HfAu4Zn [Cmmm] by PBEsol -> formation enthalpy -0.42 eV atom⁻¹
Ta<sub>2</sub>W<sub>3</sub>Ge [No. 166] by PBEsol -> formation enthalpy -0.04 eV atom⁻¹
La3N2S [P-3m1] by HSE06 -> formation enthalpy -1.73 eV atom⁻¹
hexagonal ditungsten trinitride by rVV10 -> formation enthalpy -0.14 eV atom⁻¹
AgZn<sub>2</sub>Ga [No. 160] by LDA -> formation enthalpy 0.00 eV atom⁻¹
MgCuSi [No. 129] by r2SCAN -> formation enthalpy -0.16 eV atom⁻¹
TiV<sub>3</sub>O<sub>6</sub> [No. 146] by PBEsol (remark: doubtful) -> formation enthalpy -2.52 eV atom⁻¹
CsHSe [No. 40] by PBEsol -> formation enthalpy -0.72 eV atom⁻¹; vs lab value: CsHSe (Pm-3m): formation enthalpy = -36.7 kcal/mol (298 K)
ordered InSbSe0.5S0.5Te2 [P2/m] by r2SCAN+D3(BJ) -> formation enthalpy -0.33 eV atom⁻¹
TeSeO<sub>4</sub> [No. 46] by MACE-MPA-0 (machine-learned potential) -> formation enthalpy -1.07 eV atom⁻¹
CaMg<sub>2</sub>Se<sub>3</sub> [No. 71] by r2SCAN -> formation enthalpy -1.71 eV atom⁻¹
Ba2SeH2 [P-3m1] by LDA -> formation enthalpy -1.17 eV atom⁻¹
MgZnGeSe<sub>3</sub>S [No. 1] by WC -> formation enthalpy -0.68 eV atom⁻¹
CaPt<sub>3</sub>Al<sub>2</sub> [No. 191] by r2SCAN -> formation enthalpy -1.11 eV atom⁻¹
LiRbS [P42/mmc] by PET-OMAD-S (machine-learned potential) -> formation enthalpy -0.84 eV atom⁻¹
CdZn3W4S16 [P2] by PBEsol -> formation enthalpy -0.40 eV atom⁻¹
Pd2AgAl [P4/mmm] by LAK -> formation enthalpy -0.56 eV atom⁻¹
Zn<sub>2</sub>As<sub>3</sub>Br [No. 15] by PET-MAD-S 1.6+D3(BJ) (machine-learned potential) -> formation enthalpy -0.42 eV atom⁻¹
Sn<sub>4</sub>SiS<sub>4</sub>Se<sub>6</sub> [No. 156] by SCAN (remark: doubtful: it includes the strain energy of another functional's geometry) -> formation enthalpy -0.36 eV atom⁻¹
TaNbGe<sub>3</sub>As [No. 8] by PBEsol -> formation enthalpy -0.17 eV atom⁻¹
Li<sub>2</sub>SrPbP<sub>2</sub> [No. 164] by HSE06 -> formation enthalpy -0.67 eV atom⁻¹
Sr2YAgSe4 [P2/m] by LDA (remark: doubtful: it includes the strain energy of another functional's geometry) -> formation enthalpy -1.57 eV atom⁻¹
CaMgScWO6 [Cm] by r2SCAN+D3(BJ)-ATM -> formation enthalpy -2.97 eV atom⁻¹
HgGa<sub>2</sub>Se<sub>2</sub> [No. 166] by PBEsol (remark: doubtful: it relaxed to a cell whose proportions differ from the given one's by over 8%) -> formation enthalpy -0.39 eV atom⁻¹
AlLa<sub>3</sub>Y<sub>2</sub> [No. 123] by mBEEF -> formation enthalpy -0.09 eV atom⁻¹
Cd3ZnS3Te [R3m] by PET-OMAD-S (machine-learned potential) -> formation enthalpy -0.57 eV atom⁻¹
Nb<sub>2</sub>CN [No. 51] by rMS-RPBEl (remark: doubtful: it includes the strain energy of another functional's geometry) -> formation enthalpy -0.77 eV atom⁻¹
TaWCN [Pmm2] by r2SCAN-L -> formation enthalpy -0.72 eV atom⁻¹
In<sub>3</sub>Sn [No. 139] by HSE06 (remark: doubtful: it relaxed to a cell whose proportions differ from the given one's by over 8%) -> formation enthalpy 0.03 eV atom⁻¹
Zn<sub>2</sub>PbSiN<sub>4</sub> [No. 6] by optB88-vdW (remark: doubtful: it includes the strain energy of another functional's geometry) -> formation enthalpy -0.23 eV atom⁻¹
Rb2SrMgSb2 [P-4m2] by PET-OMAD-S (machine-learned potential) -> formation enthalpy -0.65 eV atom⁻¹
TaPd [No. 51] by rev-vdW-DF2 -> formation enthalpy -0.27 eV atom⁻¹